DFT results

CrRuO₄ [P2/c, no. 13]
functional: r2SCAN+U
density: 5.96 g/cm³
energy above competing phases: 3 meV/atom

LiRh2Si2 [I4/mmm]
functional: PBE
density: 5.68 g/cm³
energy above competing phases: 48 meV/atom
cohesive energy: 5.14 eV/atom
states at Fermi level: 0.44 per eV per atom

Hf₂ZrNi₉ [P4/mmm, no. 123]
functional: r²SCAN
density: 10.65 g/cm³
cohesive energy: 5.47 eV/atom
states at Fermi level: 0.185 per eV per atom

SiAs2 [P-4]
functional: r2SCAN+rVV10
density: 4.52 g/cm³
energy above competing phases: 130 meV/atom
cohesive energy: 3.62 eV/atom
states at Fermi level: 0.23 per eV per atom
measured: SiAs2 (Pbam): density = 4.3 g/cm³